[HSE06] zinc blende Si0.5Ge0.5, Zn interstitial defect (Zn_i), ordered compound, not a random alloy, M_tot(q = +1) = 1 μB, M_tot(q = 0) = 0 μB (remark: such values missed their lab check): relaxation energy (charge +1, from the geometry of charge 0) = 0.02 eV, Huang Rhys factor (charge +1, from the geometry of charge 0) = 0.61, effective phonon energy (charge +1, along the +1/0 configuration coordinate) = 26 meV, relaxation energy (charge 0, from the geometry of charge +1) = 0.02 eV, Huang Rhys factor (charge 0, from the geometry of charge +1) = 0.59, effective phonon energy (charge 0, along the +1/0 configuration coordinate) = 25 meV
[DD-r2SCAN] beta-gallia, vacancy–H defect pair (V_O–H_i), O sublattice position coordinated by 3 Ga atoms, mean separation 1.91 Å, total spin magnetization 0 μB (charge state +3), 1 μB (charge state +2), metastable state of the +3 defect (remark: it has rearranged away from the named sites; one charge is never the lowest (negative U); the pair isn't bound at some charges; from an extrapolated curve; such values missed their lab check): relaxation energy (charge +2, from the geometry of charge +3) = 1.95 eV
[HSE06] alpha-aluminium oxide (space group R-3c), Al-site Fe (FeAl), net spin moment: 4 μB for charge -1, 3 μB for charge -2 (remark: such values missed their lab check): relaxation energy (charge -1, from the geometry of charge -2) = 1.17 eV, Huang Rhys factor (charge -1, from the geometry of charge -2) = 18, effective phonon energy (charge -1, along the -1/-2 configuration coordinate) = 56 meV, relaxation energy (charge -2, from the geometry of charge -1) = 1.15 eV, Huang Rhys factor (charge -2, from the geometry of charge -1) = 18, effective phonon energy (charge -2, along the -1/-2 configuration coordinate) = 53 meV
[HSE06] zinc-blende InP (space group F-43m), vacancy of P, net spin 0 μB at charge +1 and 1 μB at charge 0 (remark: one charge is never the lowest (negative U); such values missed their lab check): relaxation energy (charge +1, from the geometry of charge 0) = 0.35 eV, Huang Rhys factor (charge +1, from the geometry of charge 0) = 40, effective phonon energy (charge +1, along the +1/0 configuration coordinate) = 8 meV, relaxation energy (charge 0, from the geometry of charge +1) = 0.44 eV, Huang Rhys factor (charge 0, from the geometry of charge +1) = 45, effective phonon energy (charge 0, along the +1/0 configuration coordinate) = 9 meV
[HISS] diamond cubic silicon (space group Fd-3m), Ge–vacancy pair (GeSi–VSi), total spin moment of 1 μB in the -1 charge state and 0 μB in the -2 charge state, with a metastable structure in the -1 charge state (remark: such values missed their lab check): relaxation energy (charge -1, from the geometry of charge -2) = 0.45 eV, relaxation energy (charge -2, from the geometry of charge -1) = 0.29 eV
[HSE06] alpha-quartz SiO2 (space group P3221), interstitial Fe, net spin 3 μB at charge +1 and 4 μB at charge 0, in a metastable form at charge +1 (remark: such values missed their lab check): relaxation energy (charge +1, from the geometry of charge 0) = 3.52 eV
[DD-r2SCAN] m-hafnium dioxide, In–vacancy defect pair (InHf–VO), O site with Hf coordination number 3 and average bond distance 2.08 Å, supercell moment 1 μB for charge +2, 0 μB for charge +1 (remark: from an extrapolated curve; such values missed their lab check): relaxation energy (charge +2, from the geometry of charge +1) = 1.18 eV, Huang Rhys factor (charge +2, from the geometry of charge +1) = 36
[HSE06] IGZO (space group P2/m), Zn-site Li (LiZn), cation-ordered structure, total magnetic moment 1 μB for q = 0 and 0 μB for q = -1 (remark: from an extrapolated curve; such values missed their lab check): relaxation energy (charge 0, from the geometry of charge -1) = 1.25 eV, Huang Rhys factor (charge 0, from the geometry of charge -1) = 45
[HISS] germanium-I, substitutional Au impurity (AuGe), net spin moment: 0 μB for charge +1, 1 μB for charge 0 (remark: the spin is unsure; such values missed their lab check): relaxation energy (charge +1, from the geometry of charge 0) = 0.07 eV, Huang Rhys factor (charge +1, from the geometry of charge 0) = 5.9, effective phonon energy (charge +1, along the +1/0 configuration coordinate) = 11 meV, relaxation energy (charge 0, from the geometry of charge +1) = 0.08 eV, Huang Rhys factor (charge 0, from the geometry of charge +1) = 6.7, effective phonon energy (charge 0, along the +1/0 configuration coordinate) = 12 meV
[DD-r2SCAN] 4H-silicon carbide, Pt interstitial defect (Pt_i), net spin moment: 0 μB for charge 0, 1 μB for charge -1 (remark: from an extrapolated curve; such values missed their lab check): relaxation energy (charge -1, from the geometry of charge 0) = 0.75 eV, Huang Rhys factor (charge -1, from the geometry of charge 0) = 23
[HSE06] wurtzite gallium(III) nitride (space group P63mc), Sc–vacancy defect pair (ScGa–VN), net spin moment: 1 μB for charge 0, 2 μB for charge -1 (remark: the spin is unsure; such values missed their lab check): relaxation energy (charge 0, from the geometry of charge -1) = 0.62 eV, Huang Rhys factor (charge 0, from the geometry of charge -1) = 18, effective phonon energy (charge 0, along the 0/-1 configuration coordinate) = 29 meV, relaxation energy (charge -1, from the geometry of charge 0) = 0.61 eV, Huang Rhys factor (charge -1, from the geometry of charge 0) = 17, effective phonon energy (charge -1, along the 0/-1 configuration coordinate) = 30 meV
[HSE06] beta-Si3N4 (space group P63/m), Au on Si's site, net spin 1 μB at charge -2 and 0 μB at charge -3 (remark: such values missed their lab check): relaxation energy (charge -2, from the geometry of charge -3) = 0.98 eV, Huang Rhys factor (charge -2, from the geometry of charge -3) = 56, effective phonon energy (charge -2, along the -2/-3 configuration coordinate) = 14 meV, relaxation energy (charge -3, from the geometry of charge -2) = 0.88 eV, Huang Rhys factor (charge -3, from the geometry of charge -2) = 46, effective phonon energy (charge -3, along the -2/-3 configuration coordinate) = 15 meV
[HISS] C (space group Fd-3m), Hg on C's site, net spin 1 μB at charge -1 and 0 μB at charge -2 (remark: such values missed their lab check): relaxation energy (charge -1, from the geometry of charge -2) = 0.13 eV, Huang Rhys factor (charge -1, from the geometry of charge -2) = 3.4, effective phonon energy (charge -1, along the -1/-2 configuration coordinate) = 37 meV, relaxation energy (charge -2, from the geometry of charge -1) = 0.13 eV, Huang Rhys factor (charge -2, from the geometry of charge -1) = 3.3, effective phonon energy (charge -2, along the -1/-2 configuration coordinate) = 37 meV
[HSE06] monoclinic zirconium oxide (space group P21/c), O-site S (SO), O sublattice position coordinated by 3 Zr atoms, mean separation 2.09 Å, total spin magnetization 0 μB (charge state +6), 1 μB (charge state +5), metastable state of the +5 defect (remark: it has rearranged away from the named sites; one charge is never the lowest (negative U); an unsure charge correction; such values missed their lab check): relaxation energy (charge +6, from the geometry of charge +5) = 0.95 eV, Huang Rhys factor (charge +6, from the geometry of charge +5) = 19, effective phonon energy (charge +6, along the +6/+5 configuration coordinate) = 42 meV, effective phonon energy (charge +5, along the +6/+5 configuration coordinate) = 39 meV
[HISS] CuAu-I ordered In0.5Ga0.5As, Ga-site Ir (IrGa), net spin moment: 0 μB for charge +2, 1 μB for charge +1 (remark: such values missed their lab check): relaxation energy (charge +2, from the geometry of charge +1) = 0.18 eV, Huang Rhys factor (charge +2, from the geometry of charge +1) = 14, effective phonon energy (charge +2, along the +2/+1 configuration coordinate) = 12 meV, relaxation energy (charge +1, from the geometry of charge +2) = 0.19 eV, Huang Rhys factor (charge +1, from the geometry of charge +2) = 14, effective phonon energy (charge +1, along the +2/+1 configuration coordinate) = 13 meV